First-principles data

## Si(100)-(2×1), with one OH and one H on each dimer, and every OH on the same side of the row, F atom (in a molecule with no bond to the surface; bonded to Cl) of intact adsorbed ClF3, coverage 0.85 per nm²
HSE06 ΔSCF on r2SCAN+rVV10 geometries results
remark: the surface is metastable, as it has a lower form; at best metastable, as a reacted form is lower; less sure, as electrons probably drifted into a level that the hole pulls down; a charge-transfer final state, so the main line may lie higher
binding energy Eb of the fluorine 1s level with respect to the vacuum level of the surface without adsorbates (calibrated to one measured line): 689.44 eV

## Ga1 N1, As at the N position neighboring Zn at the Ga position (As_N–Zn_Ga), energetically preferred configuration in each charge state
HSE06 hybrid DFT results
remark: the spin is unsure; not checked against measurements
relaxation volume (charge state +1, electron reservoir at the VBM): 16.7 Å3
Ω_rel for q = +1 with EF at the conduction-band minimum: 22.8 Å3
formation energy shift per percent of tensile biaxial (001) strain, q = +1, at EF = EV: -268 meV/%
lowest slope of formation energy vs. tensile strain among defect orientations, uniaxial stress along [100], charge +1, Fermi level at the valence band maximum: -166 meV/%
upper limit over orientations of the formation energy vs. tensile strain slope, uniaxial stress along [100], charge +1, Fermi energy at the valence band edge: -54 meV/%

## bare (0001) β-Si3N4, F atom (in C2F2; bonded to C; F-C 1.34 Å) of reacted hexafluorobutadiene (split into C2F3 (on N and Si), C2F2 (on N and Si) and F (on Si)), areal coverage of 0.67 per square nanometer
r2SCAN+rVV10 results
remark: the surface is metastable, as it has a lower form; other products may be lower
height h above the top non-H atom of the adsorbate-free slab: 1.9 Å

## hexagonal B2 Ta1 (space group P6/mmm), Cl interstitial defect (Cl_i), Cl absorbed from Cl2 gas into its preferred site, coordinated to 1 B
r2SCAN meta-GGA results
remark: not checked against measurements; the real crystal is probably full of vacancies, unlike this ideal one; the small cell strains the interstitial, raising its energy
heat of solution without zero-point correction: 11.20 eV
E_sol (with ZPE): 11.27 eV